We ran transition-state theory on r²SCAN+rVV10 (no better than guessing on published processes) on the initial uptake of tetrakis(ethylmethylamido)hafnium after the inhibitor 3-hexyne (100 Pa; a full layer wherever it stays) on bare Cu(111) as against amorphous SiO₂ with 4.1 × 10¹⁴ OH/cm² (gas-phase precursor at a pressure of 10 Pa) (remark: this method missed its lab check on sticking probabilities; first steps on ideal surfaces, not a film's selectivity; one patch of a glass that a learned potential made; the slab has a lower form; this approach missed its lab check on selectivity; uptake on Cu(111) is rough; uptake on SiO2 may be too high) and found that its log10 uptake rate on Cu(111) minus log10 uptake rate on SiO₂ at 250 °C is -14.9 and its log10 uptake rate on Cu(111) minus log10 uptake rate on SiO₂ at 350 °C is -13.8.